{"compound": "Ga2NAs", "space_group": "R3m, rhombohedral", "system": "S-for-N substitution, 25% S doping", "method": "MS2", "near-Fermi-level density of states (DOS, window half-width ≈ 0.4 eV) [states/eV per atom]": 0.148}
{"compound": "Al2CuIr", "space_group": "Cmme, orthorhombic", "system": "+1.2% biaxial strain in the (010) plane, indexed on the ordered cell", "method": "GGA-PBEsol", "near-Fermi-level density of states (DOS, window half-width ≈ 0.4 eV) [states/eV per atom]": 0.084}